Simulation summary

Task: estimate the r²SCAN+rVV10 result for the reaction [C2H3O2]* + Ru(PhEt)(Et-chd) → [C2H3O2]Ru(PhEt)* + Et-chd (Ru(PhEt)(Et-chd) = (1-ethyl-1,4-cyclohexadiene)(ethylbenzene)ruthenium) at a full inhibitor layer of acetic acid (bound by AcOH + OH* → C2H3O2* + H2O; 3.4 per nm²) on amorphous SiO2 surface with an OH density of 4.1 nm⁻² (surface cell area 1.45 nm²) (remark: not checked against measurements; one patch of a glass that a learned potential made; the slab has a lower form).
Answer: overall reaction energy, separated reactants to separated products 2.31 eV

Q: What does RPBE//rev-vdW-DF2 give for the reaction H2* → 2 H* on Mo(321) precovered with 5.4 SiCl per nm² (1.11 nm² cell) (remark: not checked against measurements; an adsorbed state may be short-lived; it may split as it lands; the layer is metastable)?
A: The surface reaction energy ΔE, each adsorbate in its own cell is -0.80 eV.